Simulation summary

According to N12, silver oxide (Ag2O) (Imma) (remark: doubtful: it includes the strain energy of another functional's geometry) has an E_f of 0.06 eV atom⁻¹. When Ag2O (Pn-3m) is measured, the formation enthalpy is -30.56 kJ/mol (298 K).
At the PBEsol level, U3Os2NiAl3 (P-62m) shows an E_f of -0.23 eV atom⁻¹.